DFT results

According to PBEsol+DMFT at 600 K with a fixed double counting, ZrCoNi4 (space group F-43m, cubic) (double counting: fixed, kelvin: 600) has a share of the density of states projected onto magnetic ions at the poorer gap edge in dynamical mean-field theory (0 if there is no gap or a wide band sets it) of 0.0 %.
According to r2SCAN, YSc3S6 (space group C2/m, monoclinic) has a ΔEf of -2.26 eV/atom.